K3GaAs2 (Ibam); HSE06; calculated least direct gap 1.28 eV